Computed values

formula	system	method	remark	result
Si(100)-(2×1) with two H per dimer, one on each dimer atom	reaction Si-H* + MoCl5 → Si-Cl* + MoHCl4 at a full inhibitor layer of butylphosphonic acid (bound by BuPO3H2 + H* → PC4H10O3* + H2; 5.1 per nm²), less one molecule per cell,, A = 1.18 nm² per cell	HSE06-D3(BJ)//r²SCAN+rVV10	not checked against measurements; a structure isn't fully relaxed; from a constrained structure, not a true saddle; its electronic state is in doubt	surface reaction barrier starting from the adsorbed state 1.99 eV
Pca2₁ ZrO2 with 6.25% Fe on cation sites, compensated by vacancies on 1.56% of O sites	stress-free, one Zr30Fe2O63 SQS, homogeneous ferroelectric reversal, oxygen shifting across the cation planes via the Pbcm phase	r²SCAN+rVV10	-	saddle-point volume per cation site 32.91 Å^3; calculated E_g (at the transition state) 1.88 eV